Ca2BrF3 in Pn-3m
functional: r2SCAN+D3(BJ)-ATM
remark: doubtful
hole effective mass mh* harmonically averaged over directions: 1.121 mₑ

SrCu2S2 in I4/mmm
functional: GGA-PBEsol
hole effective mass mh* harmonically averaged over directions: 1.259 mₑ
G_Hill: 30.83 GPa
Hill-averaged Young's modulus: 82.01 GPa
C11: 155.6 GPa
C12: 32.30 GPa